{"compound": "monoclinic gallium aluminum arsenide Ga2AlAs3", "space_group": "Pm", "method": "HSE06", "calculated widest gap near the Fermi level [eV]": 1.425, "calculated gap between filled and empty levels [eV]": 1.425}
{"compound": "MgCdZnO3", "space_group": "P1", "system": "Br substituting for O (next to 1 Cd and 3 Mg), 1 in 12", "method": "PBEsol", "calculated widest gap near the Fermi level [eV]": 0.617, "calculated gap between filled and empty levels [eV]": 0.000}
{"compound": "orthorhombic Cl2 I2 Ta1", "space_group": "Immm", "system": "neutral iodine vacancy defect (site 2 of 2), 30-atom simulation cell", "method": "r2SCAN+D3(BJ)", "calculated widest gap near the Fermi level [eV]": 0.623, "calculated gap between filled and empty levels [eV]": 0.581}
{"compound": "As2Te3", "system": "sheet", "method": "PBEsol", "remark": "doubtful: it relaxed to a cell whose proportions differ from the given one's by over 8%", "calculated widest gap near the Fermi level [eV]": 0.729, "calculated gap between filled and empty levels [eV]": 0.729}
{"compound": "cubic ordered Na0.5Li1.5S", "space_group": "Fd-3m", "system": "strontium atom occupying a sodium lattice site, 1 out of 4", "method": "optB88-vdW", "calculated widest gap near the Fermi level [eV]": 3.155, "calculated gap between filled and empty levels [eV]": 0.000}
{"compound": "Ti3GeO8", "space_group": "Cm", "system": "neutral O vacancy (site 4 of 8), 36-atom cell", "method": "PBEsol", "calculated widest gap near the Fermi level [eV]": 1.407, "calculated gap between filled and empty levels [eV]": 1.407}
{"compound": "tetragonal lithium beryllium arsenide LiBeAs", "space_group": "P4/nmm", "system": "neutral arsenic vacancy defect, 48-atom simulation cell", "method": "PBE", "calculated widest gap near the Fermi level [eV]": 0.863, "calculated gap between filled and empty levels [eV]": 0.000}
{"compound": "wurtzite silicon carbide", "method": "HSE06@PBE", "calculated widest gap near the Fermi level [eV]": 3.204, "calculated gap between filled and empty levels [eV]": 3.204, "expt.": "band gap = 3.3 eV (2H, 298 K, indirect, approximate)"}
{"compound": "triclinic Mo3 Se7 Te1 W1", "space_group": "P1", "system": "arsenic atom occupying a selenium lattice site (site 1 of 7), 1 out of 14", "method": "PBE", "calculated widest gap near the Fermi level [eV]": 0.377, "calculated gap between filled and empty levels [eV]": 0.000}
{"compound": "monoclinic Hf1 S2 Se2 Sn1", "space_group": "Pm", "method": "PBE", "calculated widest gap near the Fermi level [eV]": 0.226, "calculated gap between filled and empty levels [eV]": 0.000}
{"compound": "monoclinic Ge1 N8 Si3 Sn2", "space_group": "Pm", "system": "neutral hydrogen at an interstitial site, 28-atom simulation cell", "method": "r2SCAN+rVV10", "calculated widest gap near the Fermi level [eV]": 0.636, "calculated gap between filled and empty levels [eV]": 0.268}
{"compound": "trigonal ordered Ga0.5Al0.5N", "space_group": "P3m1", "system": "neutral aluminum vacancy defect, 36-atom simulation cell", "method": "HSE06@PBE", "calculated widest gap near the Fermi level [eV]": 2.219, "calculated gap between filled and empty levels [eV]": 0.630, "net spin moment of the cell [μB]": 3, "largest spin moment on one atom [μB]": 0.236}
{"compound": "trigonal ordered CdSe0.5Te0.5", "space_group": "P3m1", "system": "neutral selenium-on-cadmium antisite defect (next to 1 Se and 3 Te), 36-atom simulation cell", "method": "HSE06@PBE", "calculated widest gap near the Fermi level [eV]": 1.002, "calculated gap between filled and empty levels [eV]": 1.002}
{"compound": "monoclinic ordered Hf0.25Ti0.75O2", "space_group": "Cm", "system": "niobium atom occupying a titanium lattice site (11-fold site), 16.7% Nb-doped", "method": "r2SCANh", "calculated widest gap near the Fermi level [eV]": 3.691, "calculated gap between filled and empty levels [eV]": 0.000}
{"compound": "triclinic As3 Be4 Ca2 P1", "space_group": "P1", "method": "r²SCAN", "calculated widest gap near the Fermi level [eV]": 0.929, "calculated gap between filled and empty levels [eV]": 0.929}
{"compound": "cubic Ge2 N4 Si1", "space_group": "Fd-3m", "system": "neutral silicon-on-germanium antisite defect, 28-atom simulation cell", "method": "PBEsol", "calculated widest gap near the Fermi level [eV]": 1.590, "calculated gap between filled and empty levels [eV]": 1.590}